[GW (G₀W₀@HSE06)] orthorhombic BaAl₂S₄ (barium thioaluminate) (Fdd2), start: HSE06: calculated energy gap = 5.25 eV; vs measured: BaAl2S4 (cubic, Pa-3): band gap = 4.1 eV